Simulation summary

r²SCAN+rVV10 shifted to the HSE06 gap gives RbBaYCl6 (rubidium barium yttrium chloride) in P-31c an onset of direct absorption at 1 per μm of 6.78 eV, a computed onset above band gap of 0.13 eV, an onset of direct absorption at 10 per μm of 6.85 eV, a direct absorption at 589 nm of 0.00 per μm and an efficiency of an ideal solar cell 0.5 μm thick by direct absorption of 0.0 %.

r2SCAN gives Sr2Pd5Zn5 intermetallic in Pmmm a states at the Fermi level per eV per atom of its element (Sr 4d) of 0.43, a states at the Fermi level per eV per atom of its element (Pd 4d) of 0.14 and a states at the Fermi level per eV per atom of its element (Zn 3d) of 0.008.

r2SCAN predicts that CoInGa2 intermetallic in Cmcm has an energy of formation of -0.06 eV per atom.

r2SCAN gives FrPuSbO6 in C2/m a volume of 17.1 Å³ per atom.

r2SCAN predicts that BaMg12 intermetallic in I4/mmm has an interband ε2 (3 eV) of 4.1 and an interband ε2 (5 eV) of 0.86.

r²SCAN+U gives Sr2CoGaO5 (strontium cobalt gallium oxide) in Cmc21 a computed band gap of 1.87 eV.

r²SCAN+U+rVV10 gives Cr2O5 (chromium oxide) in Pmmn an electron mass (along a) of 2.2 m_e and an electron mass (along c) of 8.6 m_e.

r2SCAN gives CaInGaF6 in P312 a field gradient Vzz (Ca) of 3.26 ×10²¹ V/m², a field gradient's asymmetry (Ca) of 0.00, a quadrupole coupling size (Ca) of 3.21 MHz, a highest NQR line (Ca) of 0.689 MHz, a field gradient Vzz (In) of -1.28 ×10²¹ V/m² and a field gradient's asymmetry (In) of 0.00.